Calculated properties

[vdW-DF-cx] NbW3O8 (Cmmm, orthorhombic), under uniaxial strain of +4.5% in the [001] direction, other dimensions fixed: calculated band gap = 0.0 eV
[HSE06] CuAuRe2O8 (I-4, tetragonal): calculated band gap = 2.0 eV
[LDA] Ni3Sn4 (C2/m, monoclinic), uniaxially strained by -0.5% along [010]: calculated band gap = 0.0 eV; vs experiment: unstrained Ni3Sn4 (C2/m): band gap 0 eV (metallic, no gap)
[PBE] HfNbN2 (P4/mmm), on the lattice of HfVN2: calculated band gap = 0.0 eV